| Compound | Space group | Theory | Magnetization M [μ_B/atom] |
|---|---|---|---|
| Mg2MnZn3 | R-3m | DFT (r2SCAN) | 0.00 |
| monoclinic BaLaTiMoO6 | Pc, monoclinic | DFT (r2SCAN) | 0.00 |
| TlPbF3 | Pna21 | r2SCAN+rVV10 | 0.00 |
| orthorhombic SrAuOBr | Cmcm, orthorhombic | DFT-PBE | 0.00 |
| orthorhombic BaCoOS | Cmcm, orthorhombic | r2SCAN+rVV10 | 0.00 |
| tetragonal Sc3Rh5B2 | P4/mbm, tetragonal | DFT-PBE | 0.00 |
| rhombohedral AuCdSn3 | R-3m, rhombohedral | DFT (r2SCAN) | 0.00 |
| pyrite-type SiO2 | - | DFT (r2SCAN) | 0.00 |